First-principles data

| compound | case | functional | remark | result |
|---|---|---|---|---|
| NH2 on CoSi(100) with mixed Co/Si termination | 1.17 nm² surface supercell | optB88-vdW//rev-vdW-DF2 | not checked against measurements; the surface itself rearranges | ΔEf per adsorbate at 8.5 nm^-2 vs. NH3(g) and H2(g), mean -0.47 eV; ΔEf per adsorbate at 10.2 nm^-2 vs. NH3(g) and H2(g), mean -0.40 eV; ΔEf per adsorbate at 11.1 nm^-2 vs. NH3(g) and H2(g), mean -0.32 eV; ΔEf per adsorbate at 11.9 nm^-2 vs. NH3(g) and H2(g), mean -0.22 eV; ΔEf per adsorbate at 15.4 nm^-2 vs. NH3(g) and H2(g), mean 0.21 eV |
| the reactant complex of the gas-phase oxidative addition MoCp(CO)(NO) + NH3 → MoH(NH2)Cp(CO)(NO) | singlet | ωB97M-V//ωB97X-D3(BJ) (ωB97X-V for some structures) | not checked against measurements | relative enthalpy ΔH at 298 K (isolated reactants taken as zero) -139.2 kJ mol⁻¹ |
| theta-alumina | oxygen–aluminum divacancy (VO–VAl), charge 0, spin 1/2, on the Al site with 4 O at a mean 1.77 Å and the O site with 3 Al at a mean 1.83 Å, about Cs symmetry, nucleus: Al with 4 O at 1.75 to 1.81 Å, 3.13 Å from the atom with the most spin, mean of 2 alike | DD-PBE0 on HSE06 geometries | - | ²⁷Al nuclear quadrupole coupling constant (NQCC) 5.85 MHz; Voronoi atomic spin population ρ -0.001 electrons |
| Cr-substituted AlN in the rocksalt structure (Cr cation-site fraction 16.7%) | zero stress, one Al40Cr8N48 special quasirandom structure (SQS) | GGA-PBEsol | the same calculation in r2SCAN+rVV10 missed its lab check; an electronic state is unsure | energy above the wurtzite phase -8.8 meV per formula unit |